ordered Bi2Se0.5STe1.5 (Pm)
functional: r²SCAN+D3(BJ)
electron effective mass m*: 0.19 m₀

CaZn2Sn2 (I4/mmm)
functional: PBEsol
bulk modulus: 55 GPa